Computed values

1. α-BiB3O6 [C2, #5]: r²SCANh static permittivity 8.4; vs expt.: static permittivity 12 (α, single crystal, 298 K, eps11 component, constant stress, impedance method)
2. Tl2Ta4O11 (31-3) surface [C2/c, #15]: r2SCAN meta-GGA surface energy 0.96 J/m2
3. dehydroxylated pyrophyllite (Al2Si4O11) [P-1]: HSE06 hybrid DFT calculated least direct gap 6.13 eV
4. HgNi3O2(TeO3)2 [R-3m, #166]: r²SCAN+U energy of formation -1.10 eV/atom
5. LuCuO2 [R-3m, #166]: r²SCAN+U volume 14.5 Å³/atom
6. BiGeTe3 [R-3, #148]: r²SCAN+rVV10 calculated band gap 0.63 eV
7. cubic perovskite BaTiO3 (211) surface: r2SCAN meta-GGA surface energy 0.93 J/m2
8. Si2O3 [R-3c], (01-15) surface: r2SCAN meta-GGA (remark: may be polar) surface energy 1.37 J/m2